Computed values

Within PET-MAD-S 1.6 (machine-learned potential), orthorhombic BaGa2Se2Te2 (space group No. 66) is found to have a ΔHf of -1.12 eV per atom. rhombohedral In4AlAsBi4 (space group No. 160) was studied in PET-MAD-S 1.6+D3(BJ) (machine-learned potential), where its stiffness matrix element C44 equals 18.70 GPa, its Poisson's ratio (Hill) equals 0.290, its longitudinal sound velocity vl (polycrystalline) equals 3.204 km s⁻¹, its polycrystalline shear wave velocity equals 1.744 km s⁻¹ and its Debye temperature from elastic constants equals 178.1 K. Within TM, tetragonal K2MgGeTe4 (space group No. 121) is found to have a theoretical Eg^dir of 0.839 eV. Within PBEsol, Zr2Zn3Al (space group Pmm2) is found to have a N(E) within ~0.2 eV of EF of 0.544 states/eV per atom. orthorhombic InGa2Sb2P (space group No. 36) was studied in HSE06, where its theoretical band gap Eg equals 0.45 eV. orthorhombic In6P5N (space group No. 21) was studied in PBEsol (remark: doubtful: the gap is so narrow that the bands may be crossed or inverted), where its theoretical Eg^dir equals 0.022 eV. Au3In (space group Pmmn) (-3% uniaxial strain along [001]) was studied in HSE06, where its theoretical band gap Eg equals 0.00 eV. monoclinic GeSiN2O (space group No. 8) was studied in r²SCAN, where its minimum distance from N to its nearest neighbors equals 1.733 Å and its longest N bond length in the first coordination shell equals 1.841 Å. Within mTASK, rhombohedral InAlO3 (space group No. 155) is found to have a theoretical band gap Eg of 4.39 eV. Within PBEsol, tetragonal CuInSiS4 (space group No. 82) (biaxially strained by -1% in the (001) plane) is found to have a V/N of 21.0 Å3/atom. Within DSH, trigonal Hf3SSe5 (space group No. 156) is found to have a theoretical Eg^dir of 2.202 eV. TiSnO (space group P3m1) was studied in PBEsol+DMFT, where its largest screened d-shell local moment in the paramagnetic phase equals 0.151 μ_B, its largest unscreened (instantaneous) d-shell local moment equals 1.413 μ_B and its quasiparticle mass enhancement equals 1.239.